Calculated properties

1. Sc$_2$SbTe (R3m): PBEsol electronic DOS in a window of about ±0.4 eV centered on the Fermi energy 0.535 states/eV per atom
2. Mn$_4$As$_6$S$_3$ (R3m), Si$_\text{As}$ defect (site 2 of 4), 1 of 12 replaced: PBEsol electronic DOS in a window of about ±0.4 eV centered on the Fermi energy 0.473 states/eV per atom